Relaxed structures from a DFT study of HBr adsorbed on Al-terminated D023-ZrAl3(110)

They can include metastable forms and reference structures, such as a clean host or a free molecule. Learned potentials proposed many of the starting structures, and made any amorphous part.

A slab (Al66BrHZr18), relaxed in rev-vdW-DF2 with the first 48 atoms held:
86
Lattice="12.1265 0 0 -0.2084 12.1247 0 0 0 25" pbc="T T F"
Al 6.063 0 6
Al 0.993 1.01 6
Al 8.05 2.021 6
Al 2.979 3.031 6
Al 10.036 4.042 6
Al 4.966 5.052 6
Al -0.104 6.062 6
Al 6.952 7.073 6
Al 1.882 8.083 6
Al 8.938 9.094 6
Al 3.869 10.104 6
Al 10.925 11.114 6
Al 3.529 0.505 7.417
Zr 10.662 1.439 7.417
Zr 5.437 2.602 7.417
Al 0.444 3.537 7.417
Al 7.502 4.546 7.417
Zr 2.508 5.481 7.417
Zr 9.41 6.644 7.417
Al 4.416 7.579 7.417
Al 11.474 8.588 7.417
Zr 6.481 9.523 7.417
Zr 1.256 10.685 7.417
Al 8.389 11.62 7.417
Al 6.063 0 8.834
Al 0.993 1.01 8.834
Al 8.05 2.021 8.834
Al 2.979 3.031 8.834
Al 10.036 4.042 8.834
Al 4.966 5.052 8.834
Al -0.104 6.062 8.834
Al 6.952 7.073 8.834
Al 1.882 8.083 8.834
Al 8.938 9.094 8.834
Al 3.869 10.104 8.834
Al 10.925 11.114 8.834
Zr 3.451 0.581 10.25
Al 10.584 1.516 10.25
Al 5.515 2.525 10.25
Zr 0.522 3.46 10.25
Zr 7.423 4.623 10.25
Al 2.43 5.558 10.25
Al 9.488 6.567 10.25
Zr 4.495 7.502 10.25
Zr 11.396 8.665 10.25
Al 6.403 9.599 10.25
Al 1.334 10.608 10.25
Zr 8.467 11.543 10.25
Al 6.065 0.001 11.586
Al 8.049 2.021 11.586
Al 10.036 4.043 11.586
Al -0.104 6.063 11.585
Al 1.88 8.082 11.579
Al 3.87 10.107 11.58
Al 1.006 1.022 11.72
Al 2.966 3.018 11.72
Al 4.979 5.065 11.722
Al 6.939 7.059 11.722
Al 8.95 9.106 11.719
Al 10.912 11.1 11.723
Zr 10.654 1.449 13.047
Zr 5.444 2.594 13.05
Zr 2.499 5.488 13.049
Zr 9.418 6.637 13.049
Zr 6.475 9.53 13.049
Zr 1.264 10.675 13.051
Al 3.461 0.569 13.425
Al 0.503 3.477 13.416
Al 7.438 4.608 13.418
Al 4.481 7.516 13.431
Al 11.419 8.643 13.396
Al 8.455 11.557 13.423
Al 6.063 0 14.236
Al 8.049 2.02 14.237
Al 10.034 4.042 14.238
Al -0.105 6.062 14.235
Al 1.885 8.073 14.245
Al 3.873 10.106 14.227
Al 0.99 1.02 14.544
Al 2.969 3.026 14.543
Al 4.975 5.059 14.545
Al 6.946 7.064 14.546
Al 8.954 9.102 14.543
Al 10.924 11.11 14.547
H 0.539 9.882 16.081
Br 0.987 9.111 17.276

A slab (Al66BrHZr18), relaxed in rev-vdW-DF2 with the first 48 atoms held:
86
Lattice="12.1265 0 0 -0.2084 12.1247 0 0 0 25" pbc="T T F"
Al 6.063 0 6
Al 0.993 1.01 6
Al 8.05 2.021 6
Al 2.979 3.031 6
Al 10.036 4.042 6
Al 4.966 5.052 6
Al -0.104 6.062 6
Al 6.952 7.073 6
Al 1.882 8.083 6
Al 8.938 9.094 6
Al 3.869 10.104 6
Al 10.925 11.114 6
Al 3.529 0.505 7.417
Zr 10.662 1.439 7.417
Zr 5.437 2.602 7.417
Al 0.444 3.537 7.417
Al 7.502 4.546 7.417
Zr 2.508 5.481 7.417
Zr 9.41 6.644 7.417
Al 4.416 7.579 7.417
Al 11.474 8.588 7.417
Zr 6.481 9.523 7.417
Zr 1.256 10.685 7.417
Al 8.389 11.62 7.417
Al 6.063 0 8.834
Al 0.993 1.01 8.834
Al 8.05 2.021 8.834
Al 2.979 3.031 8.834
Al 10.036 4.042 8.834
Al 4.966 5.052 8.834
Al -0.104 6.062 8.834
Al 6.952 7.073 8.834
Al 1.882 8.083 8.834
Al 8.938 9.094 8.834
Al 3.869 10.104 8.834
Al 10.925 11.114 8.834
Zr 3.451 0.581 10.25
Al 10.584 1.516 10.25
Al 5.515 2.525 10.25
Zr 0.522 3.46 10.25
Zr 7.423 4.623 10.25
Al 2.43 5.558 10.25
Al 9.488 6.567 10.25
Zr 4.495 7.502 10.25
Zr 11.396 8.665 10.25
Al 6.403 9.599 10.25
Al 1.334 10.608 10.25
Zr 8.467 11.543 10.25
Al 6.064 0 11.586
Al 8.05 2.021 11.586
Al 10.037 4.041 11.586
Al 12.021 6.061 11.579
Al 1.885 8.085 11.58
Al 3.869 10.105 11.586
Al 1.005 1.022 11.719
Al 2.965 3.018 11.723
Al 4.977 5.065 11.72
Al 6.939 7.059 11.72
Al 8.952 9.107 11.722
Al 10.911 11.101 11.722
Zr 10.655 1.447 13.049
Zr 5.447 2.594 13.047
Zr 9.417 6.635 13.049
Zr 6.473 9.529 13.05
Zr 1.264 10.679 13.049
Zr 2.497 5.489 13.051
Al 3.465 0.569 13.422
Al 0.5 3.482 13.397
Al 7.44 4.604 13.417
Al 4.482 7.512 13.425
Al 11.41 8.651 13.431
Al 8.452 11.558 13.418
Al 6.063 -0.001 14.237
Al 8.05 2.019 14.238
Al 10.036 4.041 14.236
Al 12.011 6.065 14.244
Al 1.884 8.087 14.227
Al 3.868 10.103 14.236
Al 1.002 1.025 14.543
Al 2.976 3.029 14.546
Al 4.975 5.05 14.544
Al 6.947 7.062 14.543
Al 8.945 9.103 14.545
Al 10.916 11.108 14.546
H 1.72 4.752 16.093
Br 0.947 5.181 17.291

A slab (Al66BrHZr18), relaxed in rev-vdW-DF2 with the first 48 atoms held:
86
Lattice="12.1265 0 0 -0.2084 12.1247 0 0 0 25" pbc="T T F"
Al 6.063 0 6
Al 0.993 1.01 6
Al 8.05 2.021 6
Al 2.979 3.031 6
Al 10.036 4.042 6
Al 4.966 5.052 6
Al -0.104 6.062 6
Al 6.952 7.073 6
Al 1.882 8.083 6
Al 8.938 9.094 6
Al 3.869 10.104 6
Al 10.925 11.114 6
Al 3.529 0.505 7.417
Zr 10.662 1.439 7.417
Zr 5.437 2.602 7.417
Al 0.444 3.537 7.417
Al 7.502 4.546 7.417
Zr 2.508 5.481 7.417
Zr 9.41 6.644 7.417
Al 4.416 7.579 7.417
Al 11.474 8.588 7.417
Zr 6.481 9.523 7.417
Zr 1.256 10.685 7.417
Al 8.389 11.62 7.417
Al 6.063 0 8.834
Al 0.993 1.01 8.834
Al 8.05 2.021 8.834
Al 2.979 3.031 8.834
Al 10.036 4.042 8.834
Al 4.966 5.052 8.834
Al -0.104 6.062 8.834
Al 6.952 7.073 8.834
Al 1.882 8.083 8.834
Al 8.938 9.094 8.834
Al 3.869 10.104 8.834
Al 10.925 11.114 8.834
Zr 3.451 0.581 10.25
Al 10.584 1.516 10.25
Al 5.515 2.525 10.25
Zr 0.522 3.46 10.25
Zr 7.423 4.623 10.25
Al 2.43 5.558 10.25
Al 9.488 6.567 10.25
Zr 4.495 7.502 10.25
Zr 11.396 8.665 10.25
Al 6.403 9.599 10.25
Al 1.334 10.608 10.25
Zr 8.467 11.543 10.25
Al 8.051 2.023 11.579
Al 10.035 4.042 11.585
Al -0.105 6.063 11.586
Al 1.882 8.083 11.586
Al 3.868 10.103 11.586
Al 5.852 12.123 11.579
Al 1.006 1.024 11.72
Al 2.968 3.018 11.72
Al 4.98 5.065 11.723
Al 6.94 7.061 11.719
Al 8.952 9.107 11.722
Al 10.912 11.101 11.722
Zr 10.654 1.449 13.049
Zr 2.499 5.489 13.047
Zr 9.416 6.636 13.049
Zr 6.473 9.529 13.049
Zr 1.264 10.678 13.05
Zr 5.448 2.594 13.051
Al 3.464 0.571 13.425
Al 0.505 3.479 13.417
Al 7.445 4.601 13.395
Al 4.481 7.514 13.423
Al 11.411 8.65 13.418
Al 8.453 11.557 13.431
Al 8.06 2.019 14.246
Al 10.037 4.043 14.235
Al -0.105 6.064 14.238
Al 1.883 8.084 14.237
Al 3.869 10.104 14.236
Al 5.853 12.121 14.227
Al 0.998 1.021 14.543
Al 2.97 3.034 14.544
Al 4.97 5.053 14.547
Al 6.944 7.058 14.543
Al 8.947 9.1 14.546
Al 10.918 11.105 14.545
H 6.231 3.336 16.076
Br 7.018 2.895 17.264

A slab (Al66BrHZr18), relaxed in rev-vdW-DF2 with the first 48 atoms held:
86
Lattice="12.1265 0 0 -0.2084 12.1247 0 0 0 25" pbc="T T F"
Al 6.063 0 6
Al 0.993 1.01 6
Al 8.05 2.021 6
Al 2.979 3.031 6
Al 10.036 4.042 6
Al 4.966 5.052 6
Al -0.104 6.062 6
Al 6.952 7.073 6
Al 1.882 8.083 6
Al 8.938 9.094 6
Al 3.869 10.104 6
Al 10.925 11.114 6
Al 3.529 0.505 7.417
Zr 10.662 1.439 7.417
Zr 5.437 2.602 7.417
Al 0.444 3.537 7.417
Al 7.502 4.546 7.417
Zr 2.508 5.481 7.417
Zr 9.41 6.644 7.417
Al 4.416 7.579 7.417
Al 11.474 8.588 7.417
Zr 6.481 9.523 7.417
Zr 1.256 10.685 7.417
Al 8.389 11.62 7.417
Al 6.063 0 8.834
Al 0.993 1.01 8.834
Al 8.05 2.021 8.834
Al 2.979 3.031 8.834
Al 10.036 4.042 8.834
Al 4.966 5.052 8.834
Al -0.104 6.062 8.834
Al 6.952 7.073 8.834
Al 1.882 8.083 8.834
Al 8.938 9.094 8.834
Al 3.869 10.104 8.834
Al 10.925 11.114 8.834
Zr 3.451 0.581 10.25
Al 10.584 1.516 10.25
Al 5.515 2.525 10.25
Zr 0.522 3.46 10.25
Zr 7.423 4.623 10.25
Al 2.43 5.558 10.25
Al 9.488 6.567 10.25
Zr 4.495 7.502 10.25
Zr 11.396 8.665 10.25
Al 6.403 9.599 10.25
Al 1.334 10.608 10.25
Zr 8.467 11.543 10.25
Al 6.062 0.001 11.587
Al 8.049 2.02 11.588
Al 10.037 4.041 11.585
Al -0.103 6.061 11.585
Al 1.883 8.084 11.588
Al 3.868 10.105 11.587
Al 1.009 1.026 11.725
Al 2.964 3.015 11.725
Al 4.979 5.064 11.721
Al 6.94 7.059 11.721
Al 8.952 9.105 11.721
Al 10.913 11.101 11.721
Zr 10.654 1.446 13.045
Zr 2.502 5.489 13.045
Zr 6.472 9.531 13.049
Zr 5.441 2.595 13.053
Zr 9.422 6.632 13.053
Zr 1.263 10.681 13.053
Al 3.462 0.57 13.415
Al 0.498 3.483 13.374
Al 7.44 4.607 13.427
Al 4.48 7.518 13.42
Al 11.412 8.649 13.427
Al 8.451 11.557 13.42
Al 6.062 0 14.239
Al 8.051 2.02 14.238
Al 10.043 4.036 14.245
Al -0.099 6.056 14.245
Al 1.883 8.082 14.238
Al 3.868 10.105 14.239
Al 4.971 5.062 14.544
Al 6.946 7.065 14.542
Al 8.946 9.1 14.542
Al 10.915 11.109 14.544
Al 1 1.032 14.557
Al 2.958 3.024 14.557
H 0.899 3.092 16.368
Br 0.186 3.79 17.464
